DFT results

## Nb4C3N2 [C2/m]
GGA-PBE results
remark: doubtful: the cell and its end members may not have kept one structure
energy of mixing from Nb4N5 and Nb4C5 in the I4/m structure: -20.04 meV/atom